Heusler FeCo2Ge was studied in r²SCAN, where its volume dependence of the magnetic moment, ∂ln m/∂ln V equals 0.23 and its bulk modulus equals 210 GPa.
Within r²SCAN, Heusler SnNbCo2 is found to have a volume dependence of the magnetic moment, ∂ln m/∂ln V of 0.30 and a bulk modulus of 187 GPa.
ZrAg6F12 (space group #148) was studied in r²SCAN, where its volume dependence of the magnetic moment, ∂ln m/∂ln V equals 0.03 and its bulk modulus equals 59.9 GPa.
Co8HfSc3 (space group #160) was studied in r²SCAN, where its volume dependence of the magnetic moment, ∂ln m/∂ln V equals 1.59 and its bulk modulus equals 147 GPa.